First-principles data

Within PBEsol + Boltzmann transport with a constant mean free path, hexagonal La5Pb3As (space group P6_3/mcm) (r2SCAN structure) (remark: the same calculation in r2SCAN missed its lab check; its Fermi surface is small, so slight doping could change this greatly; the mean Hall coefficient's sign depends on the scattering that is assumed) is found to have a Hall carrier concentration nH at 295 K (from the magnitude of the mean RH) of 0.0805 ×10²² cm⁻³ and a carrier Hall mobility normalised to a mean free path of 1 nm at 295 K of 4.38 cm2/V·s.